Computed values

Calculations on Sb incorporated on the Si sublattice in Sc2Rh5B2Si [P4/mbm, #127] (1 in every 4 substituted) with HISS yield a mean density of states in a window of roughly ±0.4 eV centred on EF of 0.162 states/eV per atom.
Calculations on Au incorporated on the Pd sublattice (12-fold site) in PdNi2Ge2 [P1, #1] (1 in every 6 substituted) with WC yield a mean density of states in a window of roughly ±0.4 eV centred on EF of 0.444 states/eV per atom.
Calculations on neutral Li at an interstitial site in SnHf2MoS8 [C2/m, #12] (periodic cell with 24 atoms) with HSE06 (remark: doubtful: a missing or small moment may come from starting with too little spin, or none) yield a mean density of states in a window of roughly ±0.4 eV centred on EF of 0.234 states/eV per atom.
Calculations on Ti incorporated on the Zr sublattice in Zr2V3Ru [P63/mmc, #194] (1 in every 12 substituted) with r²SCAN yield a mean density of states in a window of roughly ±0.4 eV centred on EF of 0.953 states/eV per atom.
With SOGGA, we obtain for a neutral Ga-on-Co antisite in Sc3RuCo2Ga3 [P31m, #157] (periodic cell with 27 atoms) a mean density of states in a window of roughly ±0.4 eV centred on EF of 0.760 states/eV per atom, a net spin magnetisation per cell of 0.001 Bohr magnetons and a maximum site-projected spin moment of 0.002 Bohr magnetons.
With r²SCAN, we obtain for Cd incorporated on the Cu sublattice (next to 1 Co, 1 Cu and 6 Sn) in CoAu2Cu3Sn6 [P3m1, #156] (1 in every 9 substituted) a mean density of states in a window of roughly ±0.4 eV centred on EF of 0.418 states/eV per atom.
Calculations on PtPb3Bi [P42/mnm, #136] with HSE06 yield a mean density of states in a window of roughly ±0.4 eV centred on EF of 0.376 states/eV per atom.
With r²SCAN, we obtain for a neutral Si vacancy in Ni5Si3 [P63/mcm] (32-atom cell) (remark: doubtful: the average over energy may be far from the value at the Fermi level itself, and can even change the other way) a mean density of states in a window of roughly ±0.4 eV centred on EF of 0.384 states/eV per atom.
Calculations on Li incorporated on the Al sublattice in A15 V3Al (1 in every 8 substituted) with PBEsol yield a mean density of states in a window of roughly ±0.4 eV centred on EF of 1.464 states/eV per atom, a net spin magnetisation per cell of 0.000 Bohr magnetons and a maximum site-projected spin moment of 0.000 Bohr magnetons.
Calculations on Sb incorporated on the Si sublattice in Hf3Si2 [P4/mbm, #127] (1 in every 12 substituted) with r2SCAN+SOC yield a mean density of states in a window of roughly ±0.4 eV centred on EF of 0.599 states/eV per atom.
Calculations on HfTi2RuO8 [Pmmm, #47] with HSE06 (remark: not the ground state) yield a mean density of states in a window of roughly ±0.4 eV centred on EF of 0.001 states/eV per atom and a maximum site-projected spin moment of 1.313 Bohr magnetons.
Calculations on Zr5In3 [Cmmm] with HSE06 yield a mean density of states in a window of roughly ±0.4 eV centred on EF of 0.678 states/eV per atom, a G_VRH of 44.22 GPa, a VRH-averaged elastic modulus E of 115.2 GPa and a ν_VRH of 0.302.
Calculations on a neutral missing Ta atom (site 2 of 2) in ZrTa3C4 [Pmmm, #47] (periodic cell with 32 atoms) with HSE06 yield a mean density of states in a window of roughly ±0.4 eV centred on EF of 0.196 states/eV per atom.
Calculations on a neutral Mg-on-Ag antisite (8-fold site) in Mg3Ag4Al [R-3m, #166] (periodic cell with 32 atoms) with rev-vdW-DF2 yield a mean density of states in a window of roughly ±0.4 eV centred on EF of 0.248 states/eV per atom.
With r²SCAN, we obtain for Sc incorporated on the Fe sublattice in cubic strontium ferrate(IV) (1 in every 7 substituted) a mean density of states in a window of roughly ±0.4 eV centred on EF of 0.103 states/eV per atom, a net spin magnetisation per cell of 23 Bohr magnetons and a maximum site-projected spin moment of 3.160 Bohr magnetons.
Calculations on Sn incorporated on the Ga sublattice in GaB4P5 [R3m, #160] (1 in every 4 substituted) with vdW-DF-cx yield a mean density of states in a window of roughly ±0.4 eV centred on EF of 0.148 states/eV per atom.
With r²SCAN, we obtain for TaNbCo5Ni [P4/mmm] a mean density of states in a window of roughly ±0.4 eV centred on EF of 0.777 states/eV per atom.
With r²SCAN, we obtain for a neutral missing Co atom in Fe7Co [I4/mmm, #139] (periodic cell with 32 atoms) a mean density of states in a window of roughly ±0.4 eV centred on EF of 0.660 states/eV per atom, a spin polarisation in the vicinity of the Fermi level of -57.82 %, a net spin magnetisation per cell of 80.04 Bohr magnetons and a maximum site-projected spin moment of 2.886 Bohr magnetons.
With r2SCAN+rVV10, we obtain for Sc4PS4 [I4/m] a mean density of states in a window of roughly ±0.4 eV centred on EF of 0.294 states/eV per atom.
Calculations on W incorporated on the Pd sublattice in kotulskite (palladium monotelluride) (1 in every 16 substituted) with r2SCAN+SOC yield a mean density of states in a window of roughly ±0.4 eV centred on EF of 0.573 states/eV per atom.
Calculations on TaW3S5Se3 [Cm, #8] with r2SCAN+D3(BJ) yield a mean density of states in a window of roughly ±0.4 eV centred on EF of 0.247 states/eV per atom.
With r²SCAN, we obtain for Cd incorporated on the Zn sublattice (site 2 of 3) in BaZn5 [Cmcm, #63] (1 in every 20 substituted) a mean density of states in a window of roughly ±0.4 eV centred on EF of 0.381 states/eV per atom.
Calculations on Pt2CuZn [P4/mmm, #123] with r²SCAN yield a mean density of states in a window of roughly ±0.4 eV centred on EF of 0.514 states/eV per atom.
Calculations on CoNiAl12 [P-1, #2] with r²SCAN yield a mean density of states in a window of roughly ±0.4 eV centred on EF of 0.375 states/eV per atom and an E_mix (ref. NiAl6 and CoAl6, both C2/m) of -0.568 meV per atom.